Calculated properties

dried a-SiO₂ with strained, exposed Si sites and 1.4 free OH/nm², reaction O-H* + PCl3 → O-PCl2* + HCl, 1.45 nm² cell | r²SCAN+rVV10 (remark: one patch of a glass that a learned potential made; the slab has a lower form) | length of the new P-O bond in the product 1.60 Å